Calculated properties

1. Ca3Al2O6 in I4/mmm, S substituting for O (next to 1 Al), 1 in 30: PBEsol+D3 (remark: doubtful: it includes the strain energy of another functional's geometry) substitution energy 3.2 eV
2. LuMoO₄ in #15, point defect La_{Lu}, on 1 of 4 sublattice sites: vdW-DF (remark: doubtful: it includes the strain energy of another functional's geometry) substitution energy 0.1 eV